Computed values

Formula & Space group & System & Method & Remark & Result \\
\hline
beta-Cs2I4O11 & - & Sr substituting for Cs, reduced coordinates (0.37, 0.25, 0.43), position 4e & r²SCAN with HSE06 band edges & - & transition level above valence band (+1/-1) 2.66 eV; transition level below conduction band (+1/-1) 1.67 eV \\
strontium dichloride (SrCl2) & - & Frenkel pair of Cl, fluorite-type & RPA+ on r²SCAN's orbitals & - & formation energy (far apart and fully charged) 2.11 eV \\
CrB-type GaSc & - & (110)-oriented surface, top layer Sc, then Ga & r²SCAN & - & work function 2.67 eV \\
titanium pyroarsenate (TiAs2O7) & No. 15 & O self-interstitial & HSE06 & - & transition level above valence band (+2/+1) 1.16 eV; transition level below conduction band (+2/+1) 3.42 eV; transition level above valence band (+1/0) 2.24 eV; transition level below conduction band (+1/0) 2.34 eV; transition level above valence band (0/-2) 2.73 eV; transition level below conduction band (0/-2) 1.85 eV \\
bixbyite In2O3 & Ia-3 & interstitial O next to interstitial O & r²SCAN & - & transition level above valence band (+2/+1) -0.03 eV; transition level above valence band (+1/0) 0.59 eV; transition level above valence band (0/-2) 1.57 eV \\
Fe2TlS3 & No. 11 & (10-1)-oriented surface, top layer Tl, then S & r²SCAN & - & moment within spheres of topmost atoms (Fe) 3.07 μB \\
Ga2BaGe2O8 & No. 14 & K substituting for Ba & HSE06 & further charges may be stable & transition level above valence band (0/-1) 0.84 eV; transition level below conduction band (0/-1) 4.48 eV \\
hafnium(IV) oxide (HfO2) & No. 29 & Ti substituting for Hf complexed with Zr substituting for Hf & PBE0 & - & binding energy (positive if they attract) (Ti_Hf(+1) + Zr_Hf(0) → Ti_Hf–Zr_Hf(+1)) 0.03 eV; binding energy (positive if they attract) (Ti_Hf(0) + Zr_Hf(0) → Ti_Hf–Zr_Hf(0)) 0.01 eV; binding energy (positive if they attract) (Ti_Hf(-1) + Zr_Hf(0) → Ti_Hf–Zr_Hf(-1)) 0.02 eV; binding energy (positive if they attract) (Ti_Hf(-2) + Zr_Hf(0) → Ti_Hf–Zr_Hf(-2)) 0.05 eV \\
CaCN2 & R-3m & Li on Ca's site & r²SCAN with HSE06 band edges & further charges may be stable & unpaired electrons (charge 0) 1; unpaired electrons (charge -1) 0.00 \\
barium zirconium oxide (BaZrO3) & No. 74 & (101)-oriented surface, top layer ZrO2, then BaO, from the bulk band edges & r²SCAN & - & electron affinity 1.95 eV \\
Cd2TeS & I-42d & (102) surface, ending in Cd over Cd2Te2S2 & r²SCAN+rVV10 & - & surface energy 0.45 J/m² \\
larnite (calcium orthosilicate) & - & Nd substituting for Ca, reduced coordinates (0.02, 0.0, 0.3), position 4e & r²SCAN with HSE06 band edges & 4f levels left out & transition level above valence band (+1/0) 5.75 eV; transition level below conduction band (+1/0) 0.90 eV; transition level above valence band (0/-1) 6.20 eV; transition level below conduction band (0/-1) 0.44 eV \\
ZnSnSb1.25As0.75 & No. 122 & random alloy & HSE06 & - & computed band gap 0.34 eV \\
RhTa2Se6 & No. 12 & - & r²SCAN+rVV10 & - & exfoliation energy 21.5 meV/Å²; exfoliation energy 75 meV/atom; layer states at Fermi level 0.30 per eV per atom; layer work function 4.61 eV; layer thickness between outermost nuclei 3.30 Å \\
RbGe3TaO9 & No. 188 & neutral Rb vacancy, Rb-rich & r²SCAN & - & formation energy 6.31 eV \\
AgCuSr2As2 & No. 187 & (0001)-oriented surface, top layer a half-occupied layer of Sr, then AgAs, from the bulk band edges & HSE06 & The ionisation energy lies outside the usual range, so it may be wrong & electron affinity 0.80 eV \\
ScAgBaSe2S & No. 63 & (011)-oriented surface, top layer Ag, then SeS, from the bulk band edges & r²SCAN & - & ionization energy 5.02 eV \\
AgVO3·H2O & Pnma & - & r²SCAN+rVV10 & - & nearest neighbours (O–H) 0.98 Å; nearest neighbours (V–O) 1.63 Å; nearest neighbours (Ag–O) 2.19 Å \\
α-beryllium monoxide & - & O diffusion via vacancies, ion charge: -2, path: the easiest & r²SCAN on a learned potential's paths & - & migration barrier 2.29 eV \\
cubic yttrium sesquioxide & - & Ba substituting for Y, crystallographic site 8a located at 0, 0, 0 & HSE06 & further charges may be stable & transition level above valence band (+1/0) 0.18 eV; transition level below conduction band (+1/0) 5.48 eV; transition level above valence band (0/-1) 0.78 eV; transition level below conduction band (0/-1) 4.87 eV \\
BaMgO2 & P4/nmm & interstitial Mg, in the growth that favours it most & r²SCAN with HSE06 band edges & further charges may be stable & formation energy with Fermi level at valence band top (charge +2) -3.98 eV; formation energy with Fermi level at valence band top (charge +1) 0.14 eV; formation energy with Fermi level at valence band top (charge 0) 4.31 eV \\
zinc blende beryllium monosulfide & No. 216 & S vacancy & r²SCAN with HSE06 band edges & - & transition level above valence band (+2/+1) 2.11 eV; transition level below conduction band (+2/+1) 1.98 eV; transition level above valence band (+1/0) 2.32 eV; transition level below conduction band (+1/0) 1.77 eV \\
AlAs & F-43m & Zn migration by the interstitial mechanism, zinc-blende, charge 0 & r²SCAN & - & migration barrier (in all three dimensions) 1.04 eV \\
Mn8N & No. 139 & (101)-oriented surface, top layer a half-occupied layer of N, then 3 Mn & r²SCAN & - & surface energy 1.38 J/m² \\